Simulation summary

r2SCAN run on amorphous indium-zinc oxide (5:1 In:Zn), In atom (bonded to 5 O; 3.59 Å from the defect) at an O vacancy (charge 0; the missing O was bonded to 1 In and 2 Zn; nearest metals In at 1.7 Å, Zn at 1.7 Å, Zn at 2.6 Å, In at 3.5 Å and In at 3.6 Å) (remark: such values missed their lab check, which had only other elements; a learned potential made the glass) finished: quadrupole coupling C_Q of ¹¹⁵In = -107 MHz, field-gradient asymmetry η = 0.58
transition-state theory on rev-vdW-DF2//r²SCAN+rVV10 run on amorphous Al2O3 with 7.2 OH/nm², reaction [C2H3O2]* + Mo(cht)(CO)3 → [C2H3O2]Mo(cht)(CO)2* + CO (Mo(cht)(CO)3 = tricarbonyl(cycloheptatriene)molybdenum) at a full inhibitor layer of acetic acid (bound by AcOH + OH* → C2H3O2* + H2O; 5.4 per nm²), less one molecule per cell,, 10 Pa gas pressure, 1.11 nm² cell (remark: not checked against measurements; from a constrained structure, not a true saddle; one patch of a glass that a learned potential made; the reference layer relaxed to a lower form; the slab has a lower form; with estimated vibrations) finished: Arrhenius activation energy of the reaction from the adsorbed state (250 °C) = 1.75 eV, log10 of the rate constant of the reaction from the adsorbed state in s⁻¹ (250 °C) = -5.0, log10 of the reverse rate constant in s⁻¹ (250 °C) = 6.9, log10 of the reaction probability per collision (250 °C) = -17.0
RPBE//r²SCAN+rVV10 run on Cl-passivated Si(001)-(2×1), reaction P(SiH3)3(g) + Cl* → P(SiH3)2* + SiH3Cl(g) (exchange with a surface group; the two bonds swap partners) at a surface Ge atom next to Si, periodic surface cell, 2.36 nm² (remark: not checked against measurements) finished: adsorption energy before reaction (negative if bound) = 0.22 eV, reaction energy (from the separated reactants to the separated products) = 0.43 eV, reaction energy (from the separated reactants to the adsorbed products, before desorption) = 1.96 eV
r²SCAN+rVV10//rev-vdW-DF2 run on PdAl in P213 (remark: not checked against measurements; counts from a falsely ferromagnetic state of an element) finished: harmonic free energy of formation at 200 °C = -0.906 eV/atom, harmonic free energy of formation at 300 °C = -0.903 eV/atom, harmonic free energy of formation at 400 °C = -0.900 eV/atom
PBE0-D3(BJ)//ωB97X-D3(BJ) run on Br⁻ + BFBr⁺ ion-pair channel of gas-phase BFBr2 under electron impact (remark: not checked against measurements) finished: thermochemical threshold energy at 0 K = 8.81 eV
RPBE at r²SCAN's lattice run on monoclinic HfO2 in P21/c, No. 14, fluorine–carbon defect pair (F_O–C_O), charge state +2, 3-fold coordinated O site, C1 symmetry finished: bond length C-O (at the defect) = 1.464 Å, mean distance from F to 3 Hf neighbours (for the defect's F) = 2.219 Å
r²SCAN with semicore states run on a-In–Ga–Zn–O with cation ratio In:Ga:Zn = 2:1:3, Zn atom (bonded to 4 O at 1.94 to 2.00 Å), quenched sample no. 1, free of defects (remark: such values missed their lab check; a learned potential made the glass) finished: quadrupole coupling C_Q of ⁶⁷Zn = 22.1 MHz
HSE06 run on Si dangling bond back-bonded to three Si atoms near the interface of a Si(001)/SiO2/Al2O3 stack, 0.7 Å deep in Si, interface 4, bottom Si(001)/SiO2 interface (remark: one site in one model; this method missed its lab check) finished: isotropic Si-29 hyperfine coupling of the atom with the most spin (charge state 0) = -278.7 MHz
HSE06-D3//r²SCAN+rVV10 run on SiMe3(NEt2) adsorbed on Si(100)-(2×1), with one H on each dimer atom, coverage 0.85 per nm², intact (remark: not checked against measurements) finished: adsorption energy (negative if bound) = -0.69 eV
harmonic transition-state theory on r²SCAN+rVV10//rev-vdW-DF2 run on the reaction BBr* → B* + Br* on W(110) (remark: the same calculation in rev-vdW-DF2 missed its lab check on barriers) finished: log10 of the forward rate constant in s⁻¹ (200 °C) = 11.0, log10 of the forward rate constant in s⁻¹ (300 °C) = 11.2, log10 of the forward rate constant in s⁻¹ (400 °C) = 11.4, log10 of the backward rate constant in s⁻¹ (300 °C, per site at unit coverages) = 3.3
ωB97M-V/C-PCM//B3LYP-D4 run on aqueous cleavage of the Ge-N bond of Ge(OH)3-NHGeH3 (a cluster model of germanium oxynitride) by HF with H3O⁺, 3 additional explicit water molecules, 1 M preassociated etchant, associative pathway (remark: this method missed its lab check; the change with temperature is unreliable) finished: log10 of the Eyring rate per bond in s⁻¹ (80 °C, 1 mol/L of preassociated etchant) = 3.7
ωB97M-V//ωB97X-D3(BJ) run on gas-phase dissociation Ru(allyl)I(CO)2⁺ → Ru(allyl)(CO)2⁺ + I (remark: not checked against measurements) finished: dissociation energy at 0 K = 1.42 eV